Calculated properties

Task: estimate the r²SCAN result for LaZnAl (P6$_{3}$mc) (+3.38% shear strain between [11-20] and [1-100]).
Answer: calculated band gap 0.00 eV

Q: What does HSE give for Cd$_{4}$SeTe$_{3}$ (P3m1) (on the lattice of Cd4STe3)?
A: The calculated band gap is 1.26 eV.

Task: estimate the DD-RSH-CAM result for CdHfO$_{3}$ (R$\bar{3}$) (on the lattice of CaHfO3).
Answer: calculated band gap 5.56 eV

Q: What does PBEsol0 give for Rb2KNaCu2P2 (Pm)?
A: The calculated band gap is 2.18 eV.

Q: What does DD-PBE0 give for Sc2GeO4 (Fd-3m) (at 12 GPa)?
A: The calculated band gap is 2.85 eV.

Task: estimate the HSE result for Ga5N2P2As (Imm2).
Answer: calculated band gap 1.33 eV

Task: estimate the r²SCAN result for Zr$_{2}$V$_{2}$B$_{3}$ (C2/m) (+1% biaxial strain in the (010) plane).
Answer: calculated band gap 0.00 eV

Q: What does HSE give for AuPbBi (P3m1) (+2% biaxial strain in the (0001) plane, other dimensions held)?
A: The calculated band gap is 0.00 eV.